First-principles data

According to optB88-vdW, the Rh-Pt compound RhPt3 (I4/mmm) has a density of states within about 0.2 eV of the Fermi level of 1.988 states/eV per atom and a mean Fermi velocity of 3.278 10⁵ m/s.

According to PBEsol, TiMoGe (P4/nmm) has a density of states within about 0.2 eV of the Fermi level of 0.858 states/eV per atom.

At the r2SCAN level, the Ag-Hf-Pd compound AgHfPd2 (P4/mmm) shows a density of states within about 0.2 eV of the Fermi level of 0.301 states/eV per atom, a mean Fermi velocity of 7.044 10⁵ m/s, a Drude plasma energy (mean over directions) of 4.937 eV, a Drude plasma energy (in the basal plane) of 5.142 eV, a Drude plasma energy (along c) of 4.498 eV and a resistivity times mean free path, ρλ (mean over directions) of 14.59 10⁻¹⁶ Ω m².

At the WC level, Ti2Cr (Cmcm) shows a density of states within about 0.2 eV of the Fermi level of 1.423 states/eV per atom.

According to r2SCAN, the Hf-W-Pt compound Hf2WPt (Fm-3m) has a density of states within about 0.2 eV of the Fermi level of 0.229 states/eV per atom, a mean Fermi velocity of 4.474 10⁵ m/s, a Drude plasma energy (mean over directions) of 2.922 eV and a resistivity times mean free path, ρλ (mean over directions) of 31.33 10⁻¹⁶ Ω m².

At the r2SCAN+rVV10 level, trinickel silicide (Pm-3m) (+6.75% shear strain between [110] and [001]) shows a density of states within about 0.2 eV of the Fermi level of 0.537 states/eV per atom, a mean Fermi velocity of 1.633 10⁵ m/s, an energy relative to the unstrained cell of 22.81 meV/atom and a shear stress of 10.49 GPa.

According to PBEsol, CaLaS2 (R-3m) (on the lattice of CaYS2) has a density of states within about 0.2 eV of the Fermi level of 0.340 states/eV per atom, a mean Fermi velocity of 6.319 10⁵ m/s, a Drude plasma energy (mean over directions) of 4.524 eV, a Drude plasma energy (in the basal plane) of 4.688 eV, a Drude plasma energy (along c) of 4.176 eV and a resistivity times mean free path, ρλ (mean over directions) of 17.02 10⁻¹⁶ Ω m².

At the LDA level, CrB-type yttrium monosilicide (+3% biaxial strain in the (100) plane) shows a density of states within about 0.2 eV of the Fermi level of 0.606 states/eV per atom, a mean Fermi velocity of 3.936 10⁵ m/s, an energy relative to the unstrained cell of 21.99 meV/atom and a mean in-plane stress, positive in tension of 5.307 GPa.

According to BLYP, the Ta-Mo-Ru-Rh compound TaMoRu3Rh3 (P-6m2) has a density of states within about 0.2 eV of the Fermi level of 0.838 states/eV per atom.

According to r2SCAN+SOC, the Hf-Ni-Cu compound HfNi4Cu (F-43m) has a density of states within about 0.2 eV of the Fermi level of 0.585 states/eV per atom.

At the r2SCAN+rVV10 level, SnMoS2Se2 (Pm) shows a density of states within about 0.2 eV of the Fermi level of 0.292 states/eV per atom.

According to LDA, In4BSb5 (Imm2) (-0.5% biaxial strain in the (001) plane) has a density of states within about 0.2 eV of the Fermi level of 0.049 states/eV per atom.

According to AM05, SrRu2S4O2 (C2) (-2% biaxial strain in the (001) plane) has a density of states within about 0.2 eV of the Fermi level of 0.568 states/eV per atom.

According to SCAN, the Ta-Nb compound TaNb3 (P2/m) has a density of states within about 0.2 eV of the Fermi level of 1.448 states/eV per atom and a mean Fermi velocity of 4.211 10⁵ m/s.

According to TPSS, the Y-Ag-Al compound Y4AgAl3 (Pmmm) (on the lattice of Sc4AgAl3) has a density of states within about 0.2 eV of the Fermi level of 0.598 states/eV per atom.

At the PBEsol level, the Y-Ni-Ag compound Y2NiAg (Amm2) (+6.75% shear strain between [001] and [100]) shows a density of states within about 0.2 eV of the Fermi level of 0.664 states/eV per atom, a mean Fermi velocity of 3.899 10⁵ m/s, an energy relative to the unstrained cell of 8.502 meV/atom and a shear stress of 1.897 GPa.